Simulation summary

With LDA, we obtain for rutile TiO2 codoped with 1 Al_Ti and 1 Cl_O per 16 f.u. (stress-free Cm structure, most stable atomic arrangement found, ideal rutile cell setting (a ≤ b)) (remark: not checked against measurements; the rutile cell can't hold a distortion that may lower it; undoped rutile TiO2 comes out much too soft; includes local shifts around the defects) an average a-axis polar displacement of titanium atoms of 0.012 Å, an average polar displacement of Ti along b of 0.012 Å and a c component of the average Ti polar displacement of 0.023 Å.

With r2SCAN+rVV10, we obtain for Pca2₁ HfO2 with 3.12% Ca on cation sites, compensated by vacancies on 1.56% of O sites ((111) epitaxial film, biaxial strain of -3%, alloy modelled by one Hf31CaO63 SQS, spatially uniform switching via a tetragonal structure) (remark: the tetragonal structure is no minimum here, so the path may pass by others) an anion switching displacement relative to the cations (mean) of 0.564 Å and a Z* of an anion averaged over its travel of -1.96 e.

With r2SCAN+rVV10, we obtain for a full inhibitor layer of pyridine (bound by pyridine → pyridine*) on native oxide of Co metal (wurtzite CoO(0001) model, 5.7 bridging OH groups per nm²) (supercell area 1.40 nm², surface density 2.8 molecules per nm²) (remark: this layer may not form) a fractional surface coverage by the molecules' van der Waals spheres of 0.60, a diameter of the widest gap between adsorbed molecules of 2.3 Å and a ⟨z_top⟩ of the adsorbed molecules relative to the surface of 4.4 Å.

With r2SCAN+rVV10, we obtain for the reaction NH2* + aniline → NHPh* + NH3 on amine-functionalized monoclinic HfO2(001) bearing 3.8 bridging NH2 and 3.8 bridging OH groups per square nanometer (in-plane cell area 1.06 nm²) (remark: not checked against measurements; the slab has a lower form) a final-state energy with products adsorbed, relative to reactants at infinite separation of -0.23 eV, an energy of the separated products relative to the separated reactants of 0.11 eV and a ΔE_des (gaseous product) of 0.34 eV.